DFT results

crystal & space group & system & method & result \\
\hline
KB$_{2}$NbO$_{6}$ & R$\bar{3}$, rhombohedral & - & PBEsol & stiffness matrix element C33 39.38 GPa; stiffness matrix element C44 12.50 GPa; isotropic Poisson ratio (VRH) 0.240 \\
In$_{8}$Au$_{3}$Ni & Pm$\bar{3}$m, cubic & - & PET-OMAD-S (machine-learned potential) & polycrystalline transverse sound velocity 1.541 km s⁻¹; elastic Debye temperature θ$_{D}$ 183.8 K \\
KBr$_{2}$ & C2/m, monoclinic & - & mBEEF & ΔH$_{f}$ -1.4 eV/atom \\
Ge$_{2}$Si$_{3}$C$_{3}$ & P3m1, trigonal & strained +1.5% in shear between [11$\bar{2}$0] and [1$\bar{1}$00] & PBEsol & electronic DOS in a window of about ±0.2 eV centered on the Fermi energy 0.248 states/eV per atom; E$_{strained}$ − E$_{unstrained}$ 1.195 meV per atom; τ 1.805 GPa \\